monoclinic (P21/c) Hf0.5Zr0.5O2 with Mn on 6.25% of the cation sites and compensating vacancies on 3.12% of the O sites, stress-free, one quasi-random Hf15Zr15Mn2O62 cell
functional: DFT-PBEsol
mean static dielectric constant at fixed strain: 19.1
lowest principal low-frequency permittivity at constant strain, electronic plus ionic: 16.3
intermediate principal static κ at fixed strain: 19.9
largest principal static relative permittivity ε^S: 21.1

SiCl₃CH₂CHCH₂* → SiCl₂CH₂CHCH₂* + Cl* on the Si-terminated NiSi₂(111) surface
functional: rev-vdW-DF2
remark: not checked against measurements
reaction energy relative to isolated adsorbed species, without coadsorbate interactions: -0.85 eV

layered hexagonal (held flat) Al0.75Sc0.25N with La on 8.33% of the cation sites, clamped to the wurtzite phase's (0001) plane at +3% biaxial strain, one quasi-random Al32Sc12La4N48 cell
functional: HSE06 on r²SCAN+rVV10 geometries
remark: not checked against measurements
valence band offset (this phase's VBM minus the wurtzite film's, aligned on the anions): 0.72 eV
CBM relative to the wurtzite film's CBM (anion-aligned): -0.33 eV

bare Co(0001), reaction H2 → H* + H* (dissociative adsorption), 0.84 nm² cell
functional: r²SCAN+rVV10
remark: this method missed its lab check on barriers
activation barrier relative to the adsorbed state: 0.06 eV
transition-state energy relative to the separated reactants: -0.27 eV
reverse reaction barrier: 1.01 eV

hydroxylated (101) surface of α-cristobalite SiO₂, 4.9 OH nm⁻², all single silanols, reaction O-SiH2(NHtBu)* + NH3 → O-SiH2(NH2)* + tBuNH2 (co-reactant's ligand exchange; following O-H* + SiH2(NHtBu)2 → O-SiH2(NHtBu)* + tBuNH2; the grafted Si is bonded to one O of the surface), lateral cell area of 1.63 nm²
functional: transition-state theory on r²SCAN+rVV10
remark: this method missed its lab check on barriers; a higher saddle may lie on the way; a lower path may exist; the products lie above the transition state
log10 k (s⁻¹) for barrier crossing from the adsorbed state, 300 °C: 4.4
log10 k (s⁻¹) for barrier crossing from the adsorbed state, 400 °C: 5.4

hydroxylated hexagonal La₂O₃(0001) (10.0 OH/nm²), surface O atom (bonded to 2 H and 2 La; donating an H bond to O, donating an H bond to S; 0.1 Å above the adsorbate-free surface's top heavy atom) beside reacted EtSH (split into C2H5S (on La) and H (on O)), adsorption density 0.83 nm⁻²
functional: r²SCAN on r²SCAN+rVV10 geometries
remark: one of several forms of this termination; the surface is metastable, as it has a lower form; other products may be lower
ground-state q_Bader(O): -1.38 e

amorphous Al2SiO5, reaction Al-O + HF → Al-F + H-O of one molecule with one Al-O bond, at one 1.75 Å bond picked as typical, with the attacked Al bonded to 4 O, and the leaving O to 3 Al at angles of 93° and 146° to the bond
functional: PBE0-D3(BJ) on r²SCAN+rVV10 geometries
remark: the same calculation in r2SCAN+rVV10 missed its lab check on reaction energies; a learned potential made the glass; other bonds change too; the search is unsure in glasses with a metal
reaction energy ΔE referenced to the isolated molecule and the bare glass, negative if favorable: -0.52 eV

wurtzite AlN [P63mc], Sn on Al's site, charge -1, atom: N with 3 Al at 1.84 to 1.87 Å and 1 Sn at 2.16 Å, 2.2 Å from the defect
functional: r²SCAN ΔSCF
remark: such values missed their lab check
N 1s BE shift vs. pristine crystal: -0.98 eV
initial-state N 1s binding-energy shift with respect to the pristine crystal: -0.52 eV
final-state relaxation contribution to the N 1s BE shift from the perfect-lattice value: -0.46 eV

low-density a-InGaZnO₄ (ρ = 4.75 g/cm³), Ga atom (neighbours O at 1.83, 1.86 and 1.89 Å; H at 1.54 Å; nearest metal Ga at 3.06 Å; 1.54 Å from the defect) at interstitial H (charge -1; as H on metal; nearest metals Ga at 1.5 Å and In at 3.3 Å)
functional: HSE06 ΔSCF on r²SCAN geometries
remark: not checked against measurements; a learned potential made the glass; usually not the lowest form at this charge; without the cell's charged background, about 0.2 eV higher per unit of positive charge
E_B(Ga 2p) − ⟨E_B(Ga 2p, defect-free film)⟩: -0.17 eV

initially clean monoclinic ZrO₂(1̄11) with 1.5 × 10¹⁴ O atoms per cm² replaced, each by 2 F atoms, reaction O(surface) + 2 HF(g) → 2 F(surface) + H2O(g), A = 1.33 nm² per surface cell
functional: rev-vdW-DF2//r²SCAN+rVV10
remark: not checked against measurements
average ΔE of reaction over the coverage range from zero to the present coverage: -2.29 eV
mean energy change of the reaction on going from 0.8 nm⁻² to this coverage: -2.22 eV

unmodified ruthenium (0001), ordered monolayer of the amine C6H7N (R-NH2 → RNH2*, R = phenyl), packing density 3.97 molecules/nm², 2 per supercell
functional: r²SCAN+rVV10 on rev-vdW-DF2 geometries
remark: this kind of calculation missed its lab check; such changes were mostly too negative
work function difference (coated minus uncoated): -2.32 eV

gaseous SeH(NMe2), name: (dimethylamido)hydridoselenium
functional: ωB97M-V//ωB97X-D3(BJ)
proportion of N 2p character in the vertically ionised molecular orbital: 68 %
proportion of H 1s character in the vertically ionised molecular orbital: 22 %
r.m.s. radius of the orbital that loses an electron on vertical ionisation: 1.5 Å

atomic Al adsorbed on Al/Ni-terminated NiAl(110) precovered with 6.4 O per nm², 0.94 nm² cell
functional: optB88-vdW//rev-vdW-DF2
remark: the same calculation in rev-vdW-DF2 missed its lab check on clean surfaces; the search may have missed a lower arrangement of the layer
formation energy, Al(s) reference: -0.58 eV
shift in adsorption energy vs. the clean surface (positive if weaker): -0.70 eV

bare Mo(110) slab, reaction Ru(tmm)(CO)3 → Ru(tmm)(CO)2* + CO* (Ru(tmm)(CO)3 = tricarbonyl(trimethylenemethane)ruthenium), slab cell with a surface area of 1.12 nm²
functional: r²SCAN+rVV10
d_TS(Ru–C) of the bond cleaved in the reaction: 2.69 Å
lower bound for the imaginary normal-mode frequency of the first-order saddle point: 153 cm⁻¹

diamond cubic Si [Fd-3m], Ni on Si's site, charge -2, spin 1, about C3v symmetry, nucleus: Si with 1 Ni at 2.26 Å and 3 Si at 2.33 to 2.34 Å, 2.26 Å from the atom with the most spin
functional: PBEsol on HSE06 geometries
remark: rough, as it's sensitive to the k-mesh; the isotropic part lacks core polarization
Si-29 contact hyperfine constant: -2.44 MHz
anisotropic HF interaction constant b for ²⁹Si (defined by A∥ = a + 2b): -1.85 MHz

thermal ALD of Ir on Ir(111) from IrCp(CO)2, then N2O, doses: 10 Pa for 2 s then 100 Pa for 10 s, with 5 s purges
functional: a mean-field microkinetic model on optB88-vdW//rev-vdW-DF2 (worse than guessing on published processes)
remark: this model missed its lab check; the precursor already loosens a ligand as it lands; the model has no sink for the precursor's carbon, so any that stays limits growth; no growth of Ir, with solid C favoured; that may be false, as this functional puts deposition too far uphill
net Ir growth per cycle at 100 °C: 0.00 atoms/nm²
net Ir growth per cycle at 200 °C: 0.00 atoms/nm²